Simulation summary

Crystal & System & Method & Remark & Energy of the heaped or upright form less the flat-lying form [eV] \\
\hline
a 3-atom Mo cluster on bare α-MoO3(010) & unreacted with the surface & PBEsol & the same calculation in r2SCAN+rVV10 missed its lab check; an atom lies within the surface & -0.32 \\
clean TiN(100) surface with an adsorbed Mn_4 cluster & non-reacted adsorption configuration & RPBE & the same calculation in r2SCAN+rVV10 missed its lab check & 0.04 \\